Compound; System; Theory; Remark; Bonded O–Si distance [Å]; O–Si(ads) bond length [Å]
α-cristobalite SiO₂(101) slab with single (Q3) silanols at a coverage of 4.9 nm⁻²; "surface O atom (bonded to Si, and to Si of the adsorbate; level with the adsorbate-free surface's top heavy atom) beside the adsorbed product of the step O-SiH2(NHtBu)* + O3 → O-SiH(NHtBu)(OOOH)* (earlier: SiH2(NHtBu)2 binds at O-H and loses NHtBu as tBuNH2), coverage 0.61 per nm²"; r2SCAN+rVV10; the product may have lower forms; 1.61; 1.61